## Mg3BiSb (P3m1, No. 156)
r2SCAN meta-GGA results
electronic permittivity: 12.81

## double perovskite Gd2ZnTiO6
HSE06, on the structure from r2SCAN+U results
electronic permittivity: 4.62

## Al2Ge2O7 (C2/c, No. 15)
r2SCAN meta-GGA results
electronic permittivity: 2.96
lowest optical vibration at Γ: 105 cm⁻¹
highest vibration at Γ, with the longitudinal shift: 1037 cm⁻¹
mean frequency of the polar vibrations: 314 cm⁻¹

## Ag2HgSiSeS3 (Cm, No. 8)
r2SCANh results
electronic permittivity: 6.56
lowest optical vibration at Γ: 22 cm⁻¹
highest vibration at Γ, with the longitudinal shift: 532 cm⁻¹

## zinc orthotitanate (P4_322, No. 95)
r2SCANh results
electronic permittivity: 4.51
lowest optical vibration at Γ: 90 cm⁻¹
highest vibration at Γ, with the longitudinal shift: 740 cm⁻¹

## RaCaDy4O8 (Pmc2_1, No. 26)
PBE0 results
electronic permittivity: 3.79
lowest optical vibration at Γ: 39 cm⁻¹
highest vibration at Γ, with the longitudinal shift: 652 cm⁻¹

## Zn2TeSe (P-4m2, No. 115)
HSEsol results
electronic permittivity: 6.86
lowest optical vibration at Γ: 64 cm⁻¹
highest vibration at Γ, with the longitudinal shift: 233 cm⁻¹

## Ba4Ta2O9 (P-62m, No. 189)
r2SCANh results
electronic permittivity: 3.57
lowest optical vibration at Γ: -96 cm⁻¹
highest vibration at Γ, with the longitudinal shift: 848 cm⁻¹

## CdBeS2 (Pna2_1, No. 33)
r2SCANh results
electronic permittivity: 5.14
lowest optical vibration at Γ: 61 cm⁻¹
highest vibration at Γ, with the longitudinal shift: 596 cm⁻¹

## gadolinium titanium tantalate (P312, No. 149)
HSE06, on the structure from r2SCAN+U results
electronic permittivity: 4.33

## SrAu2SiSe4 (C222_1, No. 20)
r2SCAN meta-GGA results
electronic permittivity: 7.55

## Ba7Mo4O19 (C2/m, No. 12)
r2SCANh results
electronic permittivity: 4.39
lowest optical vibration at Γ: -35 cm⁻¹
highest vibration at Γ, with the longitudinal shift: 857 cm⁻¹